DFT-HSE06 gives the (001) surface of RhAsP in P21/c (5.5 Å film) a calculated band gap of 0.00 eV.
DFT-PBEsol predicts that a (101)-oriented surface of tetragonal MnCo4 in I4/m (8.7 Å thick film) has a calculated band gap of 0.00 eV.